First-principles data

## Sr2SeH2 (I4/mmm)
hybrid DFT (HSE06) results
calculated band-gap energy: 3.08 eV

## ScTa2Ru3 (P4/mmm)
OFR2 results
formation enthalpy: -0.51 eV/atom

## Cs₆H₄IBr (No. 12)
AM05 results
calculated band-gap energy: 2.74 eV

## Zr₅Mo (No. 65)
hybrid DFT (HSE06) results
formation enthalpy: 0.03 eV/atom